First-principles data

In<sub>2</sub>ScN<sub>3</sub> (space group P-3m1) | PBEsol | Debye temperature from elastic constants: 561.2 K
rocksalt SnTe (space group Fm-3m), P = 1.5 GPa | PBEsol | B<sub>0</sub>: 54 GPa; vs measured: SnTe (cubic, Fm-3m) at ambient pressure: bulk modulus = 43.3 GPa (single crystal, 250 K, from single-crystal elastic constants)